Crystal & Case & Theory & Remark & Result \\
\hline
amorphous In$_2$O$_3$ & In atom (bonded to 6 O; to 5 O without the defect; 3.47 Å from the defect) at an O vacancy (charge +2; the missing O was bonded to 4 In; nearest metals In at 1.9 Å, In at 2.3 Å, In at 2.6 Å, In at 2.8 Å and In at 3.0 Å) & LAK on r2SCAN geometries & such values missed their lab check, which had only other elements; a learned potential made the glass & C_Q(¹¹⁵In) 317 MHz \\
amorphous phase of In-Ga-Zn-O with 4:2:3 cation stoichiometry & In atom (bonded to 4 O; to 5 O without the defect; 2.22 Å from the defect) at an O vacancy (charge +2; the missing O was bonded to 1 In, 1 Ga and 1 Zn; nearest metals Zn at 2.2 Å, In at 2.2 Å, Ga at 2.3 Å, Zn at 3.3 Å and In at 3.4 Å) & r2SCAN & such values missed their lab check, which had only other elements; a learned potential made the glass & C_Q(¹¹⁵In) 276 MHz; asymmetry parameter η of the electric field gradient tensor 0.43 \\